Computed values

DFT-r2SCAN run on SrIn3Al (space group I4mm) finished: R at λ = 450 nm = 71 %, R at λ = 550 nm = 59 %, R at λ = 633 nm = 59 %, R at λ = 650 nm = 59 %
DFT-r2SCAN run on Y2Nb2C3 (space group C2/m) finished: R at λ = 450 nm = 38 %, R at λ = 550 nm = 40 %, R at λ = 633 nm = 48 %, R at λ = 650 nm = 48 %
DFT-r2SCAN run on orthorhombic LaMg5Rh6 (space group Cmmm) finished: R at λ = 450 nm = 53 %, R at λ = 550 nm = 57 %, R at λ = 633 nm = 59 %, R at λ = 650 nm = 59 %
DFT-r2SCAN run on TaVW14 (space group Cmmm) finished: R at λ = 450 nm = 52 %, R at λ = 550 nm = 55 %, R at λ = 633 nm = 57 %, R at λ = 650 nm = 58 %
DFT-r2SCAN run on orthorhombic Zr3Cu2Zn9 (space group Immm) finished: R at λ = 450 nm = 47 %, R at λ = 550 nm = 50 %, R at λ = 633 nm = 53 %, R at λ = 650 nm = 54 %
DFT-r2SCAN run on cubic TaMnFeGa (space group F-43m) finished: R at λ = 450 nm = 50 %, R at λ = 550 nm = 48 %, R at λ = 633 nm = 48 %, R at λ = 650 nm = 48 %
DFT-r2SCAN run on Mo3B2 (space group Immm) finished: R at λ = 450 nm = 52 %, R at λ = 550 nm = 54 %, R at λ = 633 nm = 56 %, R at λ = 650 nm = 57 %
DFT-r2SCAN run on LaNiPdAl (space group R3m) finished: R at λ = 450 nm = 53 %, R at λ = 550 nm = 59 %, R at λ = 633 nm = 57 %, R at λ = 650 nm = 57 %
DFT-r2SCAN run on tetragonal MoRh5Zn4 (space group P4/mmm) finished: R at λ = 450 nm = 55 %, R at λ = 550 nm = 56 %, R at λ = 633 nm = 57 %, R at λ = 650 nm = 58 %
DFT-r2SCAN run on CuMn4S8 (space group F-43m) finished: R at λ = 450 nm = 39 %, R at λ = 550 nm = 41 %, R at λ = 633 nm = 39 %, R at λ = 650 nm = 38 %
DFT-r2SCAN run on rhombohedral Y5Sc3Se8 (space group R-3m) finished: R at λ = 450 nm = 13 %, R at λ = 550 nm = 50 %, R at λ = 633 nm = 71 %, R at λ = 650 nm = 73 %
DFT-r2SCAN run on cubic BaNiAs (space group P2_13) finished: R at λ = 450 nm = 36 %, R at λ = 550 nm = 37 %, R at λ = 633 nm = 46 %, R at λ = 650 nm = 46 %